Calculated properties

| Compound | Space group | Case | Functional | Remark | Result |
|---|---|---|---|---|---|
| W$_2$Sn$_2$S$_5$Te$_3$ | No. 156 | - | LAK | doubtful: it includes the strain energy of another functional's geometry | ΔH$_f$ -0.17 eV atom⁻¹ |
| Rb$_4$GaVF$_{12}$ | No. 164 | uniaxial strain ε = -3% along [0001] | r2SCAN+D3(BJ) | - | mean atomic volume 15.7 Å3/atom |